Simulation summary

Q: What does optB88-vdW give for tetragonal Mo5 Nb1 Ti2 (No. 139)?
A: The calculated energy band gap is 0.00 eV.

In experiments on unstrained CuAlS2 (chalcopyrite, I-42d), the band gap is 3.5 eV (direct).
Task: estimate the HSE result for chalcopyrite CuAlS2 (I-42d) (-1% biaxial strain in the (110) plane).
Answer: calculated energy band gap 3.11 eV

Task: estimate the HSE result for Sn6H18F2N2Pd (C2/m).
Answer: calculated energy band gap 3.57 eV

Q: What does HSE06+D3 give for C14H14N4O6 (P-1)?
A: The calculated energy band gap is 3.57 eV.